DFT results

Compound, System, Theory, Remark, Result
complexation equilibrium [Sr(H2O)9]²⁺ + C2H4NO2⁻ ⇌ [Sr(C2H4NO2)(H2O)7]⁺ + 2 H2O in water, "ligand, in any protonation state: glycinate", ωB97M-V/SMD//B3LYP-D4 with no outer waters, this method missed its lab check; the method's mean absolute error on like measurements is 8.1 log units, decadic logarithm of the complexation constant at 25 °C 4.5; ΔG°_rxn(25 °C) -25.4 kJ mol⁻¹
single gas-phase pair of neutral Mg and Cu atoms, "lowest electronic state found, head-on collision, by centre-of-mass energy", scalar-relativistic LDA, not checked against measurements, r_min(E = 1 eV) 1.729 Å; r_min(E = 3 eV) 1.591 Å; r_min(E = 10 eV) 1.355 Å; r_min(E = 30 eV) 1.114 Å; r_min(E = 100 eV) 0.870 Å; r_min(E = 300 eV) 0.653 Å
gaseous WCl5(NH2), name: amidopentachlorotungsten, r2SCAN-D4//ωB97X-D3(BJ), not checked against measurements, vertical IP 9.78 eV; ionization energy (adiabatic) 9.20 eV; vertical electron affinity 3.21 eV; EA_ad 3.50 eV; anion VDE 3.60 eV
gas-phase reaction S(OtBu)2 → S(OtBu) + OtBu, -, PBE0-D3(BJ), not checked against measurements, "bond dissociation enthalpy, ΔH_298 255.7 kJ mol⁻¹; entropy change of the reaction at 298 K and 1 bar 202 J/(mol K)"
T-phase (P42/nmc) HfO2 (101) film with 3 layers of metal ions and vacuum on both sides, "indexed on a 3.6 × 3.6 × 5.2 Å cell, with 4 H2O taken up on each face per 45 Å² cell", HSE06 on r2SCAN+rVV10 geometries, not checked against measurements; it may have no barrier to the lower form; only metastable, energy measured from the monoclinic (P21/c) bulk and a reservoir of free H2O at 0 K 65.8 meV per cation
pseudomorphic Pt on W(100), -, rev-vdW-DF2, the same calculation in r2SCAN+rVV10 missed its lab check on wetting; the program warned about an electronic state, "monolayer binding energy per adatom, relative to atoms in vacuum, for the first ML (> 0 if bound) 7.21 eV"
gas-phase dissociative electron attachment e⁻ + AlH2(SiMe3) → AlH(SiMe3) + H⁻, -, B2GP-PLYP-D3(BJ)//ωB97X-D3(BJ), not checked against measurements, 0 K thermochemical threshold energy 2.88 eV
hexagonal GaN, "Mn_Ga defect, charge 0, spin 2, about C3v symmetry, nucleus: Ga with 4 N at 1.94 to 1.97 Å, 3.17 Å from the atom with the most spin, mean of 3 alike", DD-PBE0 on HSE06 geometries, -, nuclear quadrupole coupling constant (NQCC) of gallium-69 7.75 MHz; local spin population from Voronoi analysis 0.009 electrons
gaseous ZrCl(NMe2)2, name: chlorobis(dimethylamido)zirconium, r2SCAN-D4//ωB97X-D3(BJ), not checked against measurements, vertical IP 5.97 eV; ionization energy (adiabatic) 5.94 eV; vertical electron affinity 0.18 eV; EA_ad 0.26 eV; anion VDE 0.33 eV
Si-I, "Pd_Si–H_i complex, charge 0, spin 1/2, about C1 symmetry", r2SCAN on HSE06 geometries, -, net spin magnetization summed over all H sites 0.02 electrons; net spin magnetization summed over all Pd sites 0.17 electrons; net spin magnetization summed over all Si sites 0.80 electrons
interstitial H near the SiO2/4H-SiC interfaces on both polar faces, "4.6 Å into the 4H-SiC from interface 1, the Si face, (0001), of 4H-SiC against SiO2, bonded to 1 C + 1 Si at charge +1, bonded to 3 Si at charge -1", DFT-HSE06, one site in one model; a metastable level; its depth differs with its charge; this method missed its lab check; includes rebonding, "ε_vert(-1 → 0) − E_VBM of 4H-SiC 0.43 eV; relaxation energy after the vertical transition from charge -1 to 0 0.78 eV; 1D configuration coordinate offset ΔQ, charge states 0/-1 5.1 amu^½ Å"
one W adatom on freestanding intact graphene with the in-plane lattice expanded by 4% biaxially, -, HSE06+rVV10 on r2SCAN+rVV10 geometries, the same calculation in r2SCAN+rVV10 missed its lab check, E_sheet + E_free atom − E_sheet+atom at the most stable site 0.80 eV; relative energy of the permeation transition state (reference: isolated atom) 2.99 eV